{"compound": "phosphorus–oxygen bond rupture in a cluster model of P2O5–SiO2 glass, PO(OH)₂-OSi(OH)₃, on reaction with HF in aqueous media", "system": "3 added explicit waters, c(etchant) = 1 mol/L, associative path instead of the lowest path located", "method": "ωB97M-V/C-PCM//B3LYP-D4", "remark": "this method missed its lab check", "free energy of activation ΔG_act (25 °C, max. rise from reactants or any prior minimum) [kJ mol⁻¹]": 115.9}
{"compound": "gas-phase dissociative ionization e⁻ + CH2Ph → C7H6⁺ (SMILES [CH]c1ccccc1) + H + 2 e⁻", "system": "parent molecule: benzyl radical", "method": "B2GP-PLYP-D3(BJ)//ωB97X-D3(BJ)", "remark": "not checked against measurements; spin-contaminated", "thermochemical threshold at 0 K [eV]": 11.89}
{"compound": "cubic NiSi₂", "space_group": "Fm3̄m, No. 225", "system": "randomly placed Ni vacancies, c = 12.1/100 per lattice site, or 36% relative to Ni sites only", "method": "PBEsol", "N(EF) [states/(eV atom)]": 0.32}
{"compound": "B-site Nb substitutional in a freestanding hexagonal BN sheet", "method": "r2SCAN+rVV10", "remark": "such values missed their lab check", "(+2/+1) thermodynamic transition level above the valence band edge [eV]": -1.67, "vacuum-referenced (+2/+1) charge transition level [eV]": -7.71, "(+1/0) thermodynamic transition level above the valence band edge [eV]": 1.42, "vacuum-referenced (+1/0) charge transition level [eV]": -4.62, "(0/-1) thermodynamic transition level above the valence band edge [eV]": 4.16, "vacuum-referenced (0/-1) charge transition level [eV]": -1.88}
{"compound": "Ga-site-doped GaN (P63mc, [Mg]/([Mg]+[Ga]) = 2.78%, N_Mg = 1.2×10²¹ cm⁻³)", "system": "neutral dopants in a periodic supercell, undoped r2SCAN lattice parameters, without SOC", "method": "LAK on r2SCAN geometries", "remark": "the same calculation in HSE06 missed its lab check", "absorption-edge blueshift of the pristine host in the rigid-band approximation (RBA) at equivalent hole doping [eV]": 0.272, "hole optical mass from rigid-band filling of the pure host to the same carrier concentration [m_e]": 1.46, "unscreened free-carrier plasma energy from rigid emptying of the undoped host's valence bands to the same hole concentration [eV]": 1.07}
{"compound": "surface reaction CH₃CHCH₂_ads → CH₃CHCH_ads + H_ads on RhAl(110), Al/Rh termination", "method": "r2SCAN+rVV10//rev-vdW-DF2", "remark": "not checked against measurements", "reaction energy relative to isolated adsorbed species, without coadsorbate interactions [eV]": 0.10}
{"compound": "one Pd atom on suspended single-layer 1H-MoS₂ with a vacancy cluster of one Mo plus three nearest-neighbour S atoms, cut from the top face", "method": "r2SCAN+rVV10", "remark": "this method missed its lab check", "Eb at the lowest-energy site, relative to the free atom (positive = bound) [eV]": 5.06, "saddle-point energy for permeation relative to the free atom [eV]": -4.36, "energy of the Pd atom at its global minimum site, bulk Pd as reference [eV]": -0.62, "relative energy of the pass-through transition state (zero: Pd atom in its bulk) [eV]": 0.08, "relative energy of the deepest site (zero: adatom on pristine sheet) [eV]": -2.41, "energy difference between the penetration transition state and an adatom on the pristine sheet, positive if the transition state is higher [eV]": -1.71}
{"compound": "amorphous Si₃N₄ with surface densities of 4.3 NH₂ and 4.3 NH per nm²", "system": "reaction N-H* + Hf(NMe2)4 → N-Hf(NMe2)3* + HNMe2 (Hf(NMe2)4 = tetrakis(dimethylamido)hafnium) at a full inhibitor layer of acetic acid (bound by AcOH + NH2* → C2H3O2* + NH3; 4.3 per nm²), 1.16 nm² of surface per supercell", "method": "r2SCAN+rVV10", "remark": "one patch of a glass that a learned potential made; the slab has a lower form", "qB(reacting H, TS) from Bader charge analysis [e]": 0.46, "qB(reacting Hf, TS) from Bader charge analysis [e]": 2.40}
{"compound": "reaction Ti(CH3NCH2)(N(CH3)2)Cl2* → Ti(N(CH3)2)Cl2* + CH3NCH2* on N/Ti-terminated TiN(100)", "method": "r2SCAN+rVV10//rev-vdW-DF2", "remark": "this method puts whole depositions too far uphill", "reaction energy relative to isolated adsorbed species, without coadsorbate interactions [eV]": 1.33}
{"compound": "adsorbate-free Si(001)-(2×1)", "system": "reaction SnH4(g) → SnH3* + H* (dissociative adsorption) at the two atoms of one dimer (bare Ge and bare Ge), slab model with a 2.36 nm² lateral cell", "method": "r2SCAN+rVV10", "TS distance between the Sn and Ge atoms that become bonded [Å]": 3.11, "TS distance between the H and Ge atoms that become bonded [Å]": 1.66, "TS bond length of the Sn–H bond that is cleaved [Å]": 2.00, "lower-bound estimate of the transition structure's imaginary frequency [cm⁻¹]": 72}
{"compound": "Al-doped HfO2/SiO2 on Si(001)", "system": "mean line of the regular Hf atoms inside the amorphous HfO2 in a stack", "method": "HSE06 ΔSCF", "remark": "one small model of the interface", "difference of the Hf 4f binding energy from that of gaseous HfF4 (the solid's counted from the valence band maximum of Si, and the gas's from the vacuum level) [eV]": -7.98}
{"compound": "one Mo interstitial in phosphorus-doped silica glass with one P per eight Si", "system": "in charge state 0, mean value across supercells", "method": "r²SCAN", "remark": "the glass is a bond-switching model", "Bader charge of molybdenum (Mo) at the beginning of the diffusion hop [e]": 2.04, "net spin moment at the initial site of the migration path [μB]": 0, "nearest-neighbour distance of Mo in the initial state of migration [Å]": 1.74, "glass strain energy at the initial minimum of the migration path [eV]": 13.25}
{"compound": "gas-phase dissociative ionization e⁻ + BMe2Br → BMeBr⁺ + CH3 + 2 e⁻", "method": "ωB97M-V//ωB97X-D3(BJ)", "remark": "not checked against measurements", "thermochemical threshold at 0 K [eV]": 11.04}
{"compound": "Co(0001) (clean surface)", "system": "surface Co atom (bonded to 9 Co, and to Cl of the adsorbate; 0.1 Å above the adsorbate-free surface's top heavy atom; one of 7 alike) beside the adsorbed product of the step MoOCl4 → MoOCl3* + Cl*, surface concentration Γ = 1.19 nm⁻²", "method": "r2SCAN ΔSCF on r2SCAN+rVV10 geometries", "remark": "its lab check passed, but had no case like this; its calibration, in a metal, may not carry over; the product may have lower forms; about the mean of a spin-split line", "Co 2p3/2 BE (vs. EF, one-point calibration to experiment) [eV]": 778.25}
{"compound": "ZrN", "space_group": "Fm-3m", "system": "Mn on Zr's site", "method": "optB86b-vdW on r2SCAN geometries", "remark": "not checked against measurements", "heat of solution of manganese (references: bulk Mn and bulk Zr) [eV]": 3.42}
{"compound": "oxygen adatom on a clean rhenium (0001) surface", "system": "at an adsorbate coverage of 0.95 per square nanometre", "method": "r2SCAN+rVV10", "d_min(O_ads-Re_surf) [Å]": 2.01}
{"compound": "clean a-InGaZnO₄ slab", "system": "N atom (bonded to 2 C and Hf, and to Ga of the surface) of intact adsorbed Hf(NMe2)4, surface concentration Γ = 0.86 nm⁻²", "method": "r2SCAN ΔSCF on r2SCAN+rVV10 geometries", "remark": "its lab check passed, but had no case like this; one small patch, and a learned potential made the glass; partly dissociated, with a bond stretched by over 18%", "N 1s BE (vs. E_vac of the adsorbate-free surface, one-point calibration to experiment) [eV]": 404.07}
{"compound": "bond scission of adsorbed CH₃C(C)CHC(CH₃)CH₂O that gives CH₃C(C)CHC(CH₃)CHO* and H* on ruthenium (0001)", "method": "harmonic transition-state theory on optB88-vdW//rev-vdW-DF2", "remark": "the same calculation in rev-vdW-DF2 missed its lab check on barriers", "decadic logarithm of the forward rate coefficient in s⁻¹ at 200 °C": 7.1, "decadic logarithm of the forward rate coefficient in s⁻¹ at 300 °C": 8.2, "decadic logarithm of the forward rate coefficient in s⁻¹ at 400 °C": 9.0, "log10 of the backward rate constant in site⁻¹ s⁻¹ at 300 °C and unit coverages": 4.3}
{"compound": "gas-phase dissociative electron attachment e⁻ + Nb(NtBu)Br2 → Nb(NtBu)Br + Br⁻", "method": "PBE0-D3(BJ)//ωB97X-D3(BJ)", "remark": "not checked against measurements", "thermochemical threshold at 0 K [eV]": 1.01}
{"compound": "reaction Rh(Me-amd)(CO)* → Rh(Me-amd)* + CO* on Rh(111)", "system": "Me-amd: N,N'-dimethylacetamidinate", "method": "harmonic transition-state theory on rev-vdW-DF2", "remark": "this method missed its lab check on barriers; an earlier saddle may be higher", "decadic logarithm of the forward rate coefficient in s⁻¹ at 200 °C": 6.8, "decadic logarithm of the forward rate coefficient in s⁻¹ at 300 °C": 7.9, "decadic logarithm of the forward rate coefficient in s⁻¹ at 400 °C": 8.8, "log10 of the backward rate constant in site⁻¹ s⁻¹ at 300 °C and unit coverages": 13.1}
{"compound": "single gas-phase pair of neutral Cr and Tc atoms", "system": "zero of energy at infinitely separated atoms, lowest electronic state obtained", "method": "scalar-relativistic ωB97M-V", "remark": "not checked against measurements", "interatomic potential at 0.25 Å [eV]": 10537.2, "interatomic potential at 0.3 Å [eV]": 6926.0, "interatomic potential at 0.35 Å [eV]": 4621.7, "interatomic potential at 0.4 Å [eV]": 3220.6, "interatomic potential at 0.45 Å [eV]": 2311.1, "interatomic potential at 0.5 Å [eV]": 1693.1}
{"compound": "clean Si(001)-2×1", "system": "reaction GeH4(g) → GeH3* + H* (dissociative adsorption) at neighbouring atoms of two dimers in one row (bare Si and bare Si), 2.36 nm² cell", "method": "r2SCAN+rVV10", "TS distance between the Ge and Si atoms that become bonded [Å]": 2.61, "TS distance between the H and Si atoms that become bonded [Å]": 1.83, "TS bond length of the Ge–H bond that is cleaved [Å]": 1.77, "lower-bound estimate of the transition structure's imaginary frequency [cm⁻¹]": 443}
{"compound": "freestanding Hf₀.₅Zr₀.₅O₂ membrane with (011) faces and 8 cation layers, derived from the polar oIII polymorph (Pca2_1)", "system": "c-axis polarization, plane-by-plane Hf/Zr alternation, 1 extra F⁻ on the + surface and as many extra H⁺ on the − surface per 37 Å² cell", "method": "r2SCAN+rVV10", "remark": "not checked against measurements; sensitive to the arrangement of H; the k-mesh can miss a band edge", "ionization energy at the positive polar face [eV]": 8.28, "VBM depth below the vacuum level of the negative polar face [eV]": 5.80, "EA of the positively polarized surface [eV]": 4.29, "χ (P⁻ surface) [eV]": 1.80, "calculated electronic band gap (counting any surface states) [eV]": 4.0}
{"compound": "cleavage of chlorine from surface-bound Al(CH₃)Cl, with Al(CH₃) and Cl both staying adsorbed, on Al₃Ti(110) terminated by aluminum", "method": "rev-vdW-DF2", "remark": "this method puts whole depositions too far uphill", "reaction energy relative to isolated adsorbed species, without coadsorbate interactions [eV]": 0.25}
{"compound": "aniline adsorbed on bare bixbyite Y2O3(111)", "system": "molecular adsorption, coverage 0.52 nm⁻²", "method": "r2SCAN+rVV10", "sum of the net atomic Bader charges over the adsorbate [e]": 0.00, "adsorption-induced change in vacuum level, ΔE_vac [eV]": -0.35}
{"compound": "V_O defect in the interface region of a-Al₂O₃ on a-InGaZn₄O₇", "system": "1.4 Å into the amorphous InGaZn4O7 from interface 2, total charge 0, reaction: the O vacancy + H2 → 2 H on its cations", "method": "RPBE + transition-state theory with a kT/h prefactor", "remark": "one path at one site in one model; not checked against measurements", "log10(k_reverse [s⁻¹]) at 125 °C, incl. ZPE": -1.1, "log10(k_reverse [s⁻¹]) at 400 °C, incl. ZPE": 4.8}
{"compound": "first intermediate in the aqueous cleavage of the V-O bond of VO(OH)2-OVO(OH)2 (a cluster model of V2O5) by H2O2 (keeping its O-O bond)", "system": "3 further explicit waters, etchant at 1 mol/L, a path on which the metal first binds the new group; at this point: with the bond whole and a new group other than water on the metal", "method": "B3LYP-D4/C-PCM", "d(V–O) for the bond to the leaving group [Å]": 1.917}
{"compound": "cubic C", "space_group": "Fd3̄m, No. 227", "system": "compressed along the [110] axis, cell otherwise free to relax", "method": "PBEsol", "true compressive stress at 12% compression [GPa]": 199.6, "true compressive stress at 14% compression [GPa]": 247.0, "true compressive stress at 16% compression [GPa]": 299.6, "true compressive stress at 18% compression [GPa]": 355.7, "true compressive stress at 20% compression [GPa]": 408.7, "true compressive stress at 22% compression [GPa]": 438.8}
{"compound": "silanol-terminated SiO₂(101) in the α-cristobalite structure, αOH = 4.9 OH/nm² (single silanols only)", "system": "reaction O-AlMe2* + NH3 → O-AlMe(NH2)* + CH4 (co-reactant's ligand exchange; following O-H* + AlMe3 → O-AlMe2* + CH4; the grafted Al is bonded to one O and one OH of the surface), slab model with a 1.63 nm² lateral cell", "method": "RPBE//r2SCAN+rVV10", "remark": "not checked against measurements", "E_ads of the unreacted molecule (negative = bound) [eV]": -0.82, "best-site reaction energy including product desorption, from separated reactants to separated products (best of the sites found) [eV]": -1.17, "product-complex energy relative to the separated reactants (products adsorbed, not yet desorbed) [eV]": -0.46}
{"compound": "isolated slab with 8 metal-atom layers built from bulk P21/c HfO₂ in the (011) orientation", "system": "HCl adsorbed on both faces, 1 per 37 Å² on each", "method": "r2SCAN+rVV10", "remark": "not checked against measurements", "bulk-referenced out-of-plane strain between cation planes 1 and 2 (labeled from the surface, two-face average) [%]": -8.1, "bulk-referenced out-of-plane strain between cation planes 2 and 3 (labeled from the surface, two-face average) [%]": 2.7, "bulk-referenced out-of-plane strain between cation planes 3 and 4 (labeled from the surface, two-face average) [%]": -1.3, "bulk-referenced out-of-plane strain between cation planes 4 and 5 (labeled from the surface, two-face average) [%]": 0.9}
{"compound": "gas-phase dissociative electron attachment e⁻ + SiH2(NMe2)2 → SiH2(NMe2) + NMe2⁻", "method": "ωB97M-V//ωB97X-D3(BJ)", "remark": "not checked against measurements", "thermochemical threshold at 0 K [eV]": 3.52}
{"compound": "an isolated pair of neutral Ge and Zr atoms", "system": "lowest electronic state found, spin-unrestricted", "method": "scalar-relativistic r2SCAN", "⟨S²⟩ at 1.3 Å": 2.01, "⟨S²⟩ at 1.4 Å": 2.01, "⟨S²⟩ at 1.5 Å": 2.01, "⟨S²⟩ at 1.6 Å": 2.01, "⟨S²⟩ at 1.8 Å": 2.01, "⟨S²⟩ at 2 Å": 2.01}